Simulation summary

DFT-PBEsol predicts that the (110) surface of chalcopyrite CuGaSe2 (I-42d) (5.9 Å film) has a surface energy of 0.40 J/m².
DFT (LDA) gives Al2Ga2InSbAs4 (No. 8) a mean electron mass of 0.05 electron masses.